Simulation summary

With scalar-relativistic r²SCAN, we obtain for an isolated pair of neutral Xe and Tl atoms (lowest electronic state found, positive if the Tl end is positive) a dipole at 1.5 Å internuclear separation of -4.08 D, a dipole at 1.6 Å internuclear separation of -4.19 D, a dipole at 1.8 Å internuclear separation of -4.24 D, a dipole at 2 Å internuclear separation of -4.03 D, a dipole at 2.2 Å internuclear separation of -3.60 D and a dipole at 2.4 Å internuclear separation of -3.06 D.